Computed values

Calculations on KBeScF<sub>6</sub> in P2<sub>1</sub>/m with r2SCAN meta-GGA yield a field gradient Vzz (K) of 0.64 ×10²¹ V/m², a field gradient's asymmetry (K) of 0.37, a quadrupole coupling size (K) of 0.937 MHz, a highest NQR line (K) of 0.479 MHz, a field gradient Vzz (Be) of 0.139 ×10²¹ V/m² and a field gradient's asymmetry (Be) of 0.76.
Calculations on V<sub>4</sub>MnIr<sub>5</sub> in P4/mmm with r2SCAN meta-GGA yield an electrons per atom (filled shells, V 3d) of 3.8, a band centre from the Fermi level (filled shells, V 3d) of -2.19 eV, an electrons per atom (filled shells, Mn 3d) of 5.5, a band centre from the Fermi level (filled shells, Mn 3d) of -3.01 eV, an electrons per atom (filled shells, Ir 5d) of 7.9 and a band centre from the Fermi level (filled shells, Ir 5d) of -3.49 eV.